First-principles data

## monoclinic KAgAsCl6 [C2]
r²SCAN+SOC results
formation energy from the elements: -1.0 eV atom⁻¹

## monoclinic Zr3GeO8 [C2/m]
DFT (PBEsol) results
hole effective mass (harmonic mean over directions): 2.044 m_e
GH: 99.12 GPa
Hill-averaged Young's modulus: 256.8 GPa
Hill-averaged Poisson ratio: 0.295
polycrystalline P-wave velocity: 7.855 km/s

## tetragonal yttrium rhodium platinum boride (YRh2PtB) [P4/mmm]
hybrid DFT (HSE06) results
calculated VBM–CBM gap: 0.0 eV

## rhombohedral Ti2SiC [R3m]
hybrid DFT (HSE06) results
formation energy from the elements: -0.9 eV atom⁻¹

## monoclinic Cs2RbNbSe3Te [Cm]
hybrid DFT (HSE06) results
calculated VBM–CBM gap: 2.7 eV

## orthorhombic Cd3Hg3SeTe5 [Pmm2]
r²SCAN+D4 results
formation energy from the elements: -0.4 eV atom⁻¹

## trigonal lutetium nitride (Lu3N2) [P-3m1], lattice parameters set to Sc3N2 values
r²SCAN+SOC results
calculated VBM–CBM gap: 0.0 eV

## tetragonal CuAl2SbSe2 [I-4m2]
DFT (r2SCAN) results
mean atomic volume: 24 Å³ per atom

## trigonal Sr-Mg-Cu-Ga compound SrMgCu2Ga2 [P-3m1]
r²SCAN+SOC results
formation energy from the elements: -0.3 eV atom⁻¹

## tetragonal ordered PbS0.75Se0.25 [P4/mmm]
r²SCAN0 results
calculated minimum direct band gap: 1.539 eV

## tetragonal silver cadmium selenide (Ag2CdSe4) [I4_1/a], at a pressure of 2 GPa
DFT (PBEsol) results
remark: doubtful: the cell's symmetry or starting geometry may have kept it from a lower structure
DOS within ~0.4 eV of EF: 0.362 states/eV per atom

## orthorhombic hafnium aluminum silicide (HfAl2Si) [Cmcm]
DFT (PBEsol) results
total EPC strength λ: 0.315
300 K electron mean free path: 9.657 nm